First-principles data

At the PBEsol level, Ba2Sc2Ag2Te5Se (Amm2) shows a cell volume per atom of 28 Å3/atom.